Computed values

Calculations on Fe2Co3 (space group I4/mmm) with WC (remark: doubtful) yield a spin polarization P close to the Fermi level of -50.56 %.
Calculations on PtNiCu2 (space group Cm) with PBEsol (remark: doubtful) yield a spin polarization P close to the Fermi level of -20.95 %.
Calculations on HfCo2 (space group Fd-3m) with PBEsol (remark: doubtful) yield a spin polarization P close to the Fermi level of -32.58 % and a largest on-site spin moment of 0.586 Bohr magnetons.
With PBE, we obtain for CrCuTe2 (space group P4/mmm) a spin polarization P close to the Fermi level of 40.23 % and a largest on-site spin moment of 3.412 Bohr magnetons.